Computed values

At the HSEsol level, K_V in L12 VPd3 (1 in 8) shows a density of electronic states g(E) within roughly 0.4 eV on either side of the Fermi level of 0.613 states/eV per atom, a spin polarization ratio near the Fermi energy of 40.58 %, a total spin magnetic moment of the cell of 11.68 Bohr magnetons and a maximum site-projected spin moment of 2.050 Bohr magnetons.
According to HSE06, Hf3Co2Au3 (P-62m) has a density of electronic states g(E) within roughly 0.2 eV on either side of the Fermi level of 0.442 states/eV per atom.
At the AM05 level, Rb2Mg3GeP4 (C222) shows a calculated largest gap near E_F of 0.930 eV and a calculated occupied-unoccupied gap of 0.930 eV.
At the r2SCAN level, a (001)-oriented film of Ta4NbC5 (about 9 Å thick, with Hf for the outermost Ta) shows a density of electronic states g(E) within roughly 0.2 eV on either side of the Fermi level of 0.175 states/eV per atom.
According to r2SCAN, Cr_Au in beta-Ti3Au (#223) (1 in 8) has a lattice parameter along the a axis of 5.073 Å, a ⟨d_NN⟩ (dopant site, 12-fold coordination) of 2.769 Å and a relative variation of the volume per atom of -0.661 %.
According to PBEsol, Mn2AsSb(11-20) surface (#187) (7.5 Å film) has a density of electronic states g(E) within roughly 0.2 eV on either side of the Fermi level of 0.616 states/eV per atom, a spin polarization ratio near the Fermi energy of -7.82 % and a maximum site-projected spin moment of 3.171 Bohr magnetons.
According to DD-RSH-CAM, a neutral Ga interstitial in BaGaAlS4 (P4/nbm) (28-atom cell) has a calculated largest gap near E_F of 2.816 eV, a calculated occupied-unoccupied gap of 1.119 eV, a total spin magnetic moment of the cell of 1 Bohr magnetons and a maximum site-projected spin moment of 0.434 Bohr magnetons.
According to PBEsol, CsPrCdSe3 (Cmcm) has a density of electronic states g(E) within roughly 0.4 eV on either side of the Fermi level of 0.938 states/eV per atom, a spin polarization ratio near the Fermi energy of 99.99 % and a maximum site-projected spin moment of 2.034 Bohr magnetons.
At the HSE06 level, a neutral Na-on-Ga antisite in Na3GaI4 (I4/mmm) (32-atom cell) shows a calculated largest gap near E_F of 2.797 eV and a calculated occupied-unoccupied gap of 2.797 eV.
According to HSE12, La2Ni3Si2(001) surface (#12) (11.9 Å film) (remark: doubtful: it includes the strain energy of another functional's geometry) has a specific surface energy of 1.29 J/m^2.
At the r2SCAN level, Ti2Pt2NiCuAl2 (P-4m2) shows a lattice parameter along the a axis of 4.309 Å and a cell length c of 6.076 Å.
According to rev-vdW-DF2, Sc_Ru (q = 0) in ScRuGa (#189) (27-atom cell, from the pure elements) (remark: doubtful: it includes the strain energy of another functional's geometry) has a formation energy of 0.83 eV.
According to r2SCANh, chalcopyrite AgGaSe2 (I-42d) has a calculated bandgap of 1.43 eV. Experiment gives AgGaSe2 (I-42d) a band gap of 1.83 eV (chalcopyrite, 300 K).
According to HSE06, USb(110) surface (#221) (10.4 Å film) has an electron work function of 3.99 eV.
According to r2SCAN+SOC, W_Nb in NbPd2 (#71) (20% W) has a density of electronic states g(E) within roughly 0.4 eV on either side of the Fermi level of 0.587 states/eV per atom.
According to r2SCAN, V_Hf (q = 0) in HfTiN2 (#141) (32-atom cell) has a density of electronic states g(E) within roughly 0.4 eV on either side of the Fermi level of 0.366 states/eV per atom.
At the TASK level, K2PdS2(010) surface (#36) (22.9 Å film) shows a valence band maximum below the vacuum level of 2.69 eV.
According to vdW-DF-C09, CrRh(100) surface (#65) (5.7 Å film) has a calculated bandgap of 0.00 eV.
According to PBEsol, Cu8In(100) surface (#139) (11.6 Å film) has a density of electronic states g(E) within roughly 0.2 eV on either side of the Fermi level of 0.353 states/eV per atom.
At the HISS level, TiCuAl2(11-20) surface (#166) (5.6 Å film) shows a calculated bandgap of 0.00 eV.
At the r2SCAN level, the (100) surface of Co2Zn2Ga (P4/mbm) (5.9 Å film) (remark: doubtful: this method may have relaxed the cell to another structure than the given one) shows a density of electronic states g(E) within roughly 0.2 eV on either side of the Fermi level of 0.544 states/eV per atom, a spin polarization ratio near the Fermi energy of -21.49 % and a maximum site-projected spin moment of 1.864 Bohr magnetons.
At the r2SCAN+D3(BJ)-ATM level, P_i (q = 0) in InGa3Al2P6 (#5) (36-atom cell) shows a total spin magnetic moment of the cell of 1 Bohr magnetons and a maximum site-projected spin moment of 0.192 Bohr magnetons.
At the WC level, the (100) surface of Ti5Te (Cmmm) (8.1 Å film) (remark: doubtful: it includes the strain energy of another functional's geometry) shows a specific surface energy of 1.56 J/m^2.
At the HSE06 level, Sc2BiO (#129) shows a density of electronic states g(E) within roughly 0.2 eV on either side of the Fermi level of 0.354 states/eV per atom.